DFT results

compound  space group  system  theory  remark  result
BaIrGe  P4/nmm, tetragonal  -  r²SCAN+SOC  doubtful: it includes the strain energy of another functional's geometry  formation energy -0.66 eV per atom
SnPb3GeSi  Cm  -  DFT-r2SCAN  -  density 7.016 g/cm³; mean distance to the nearest neighbour 2.607 Å; lattice constant a 15.00 Å; lattice constant b 4.531 Å; lattice constant c 6.472 Å; β of the conventional cell 115.2 °
CsLi2BaBr5  P4/mmm, tetragonal  S substituting for Br (6-fold site), sublattice concentration 1/20  DD-r²SCANH  -  calculated gap between filled and empty levels 3.845 eV; net spin moment of the cell 1 μB; largest spin moment on one atom 0.522 μB
Rb2NiCl5  I4mm  (100) surface, 7.0 Å film  vdW-DF2  -  ionization energy 6.69 eV
In5AlAs5Sb  P3m1, trigonal  neutral interstitial In, 36-atom supercell, referenced to the pure elements  DFT (LDA)  doubtful: it includes the strain energy of another functional's geometry  formation energy 1.83 eV
CrMoCN  P-3m1  (11-20) surface, 6.9 Å film  DFT-PBEsol  -  density of states within about 0.2 eV of the Fermi level 0.598 states/eV per atom; spin polarisation near the Fermi level 1.26 %
Si3Ge2Sn  I-4m2, tetragonal  neutral Si vacancy (next to 2 Ge and 2 Si), 30-atom supercell, referenced to the pure elements  LAK  doubtful: it includes the strain energy of another functional's geometry  formation energy 0.80 eV
LaIr2GeP  P4/nmm, tetragonal  -  DFT-PBEsol  -  lowest optical phonon at the zone centre (negative if imaginary) 67.04 cm⁻¹
CaRu4Sn6  I-42m  (001) surface, 9.8 Å film  rMS-RPBEl  -  density of states within about 0.2 eV of the Fermi level 0.735 states/eV per atom
Ca3N2(11-20) surface  P-3m1, trigonal  5.8 Å thin film  HSEsol  -  ionization energy 3.45 eV
TiNbC  R3m, rhombohedral  neutral interstitial Ti, 24-atom supercell  revTPSS  -  density of states within about 0.4 eV of the Fermi level 0.619 states/eV per atom
Y2Ni4CuAs3  P-4m2, tetragonal  neutral Ni vacancy (site 2 of 3), 30-atom supercell  r²SCAN+rVV10  -  density of states within about 0.4 eV of the Fermi level 0.513 states/eV per atom